| compound | space group | case | method | remark | result |
|---|---|---|---|---|---|
| Be2SeS | I-42d | Se vacancy, in the growth that favours it most | r²SCAN with HSE06 band edges | further charges may be stable | defect formation energy of the +2 charge state for EF at the valence band edge -0.90 eV; defect formation energy of the +1 charge state for EF at the valence band edge 1.06 eV; defect formation energy of the 0 charge state for EF at the valence band edge 3.17 eV |
| Ba2B4Se13 | P21/c | point defect O_{Se}, Wyck. 4e, frac. coords 0.09 0.12 0.49, defect's lowest-energy growth limit | r²SCAN with HSE06 band edges | further charges may be stable | defect formation energy of the 0 charge state for EF at the valence band edge 0.98 eV |